Simulation summary

compound & symmetry & method & crystallographic density D$_{x}$ [g/cm3] & E$_{compound}$ − E$_{competing}$ phases [meV atom⁻¹] & cohesive energy E$_{c}$ [eV atom⁻¹] & density of states at the Fermi level [per eV per atom] \\
\hline
NaSr2Pt2 & Immm & r2SCAN meta-GGA & 7.56 & 65 & 3.86 & 0.33 \\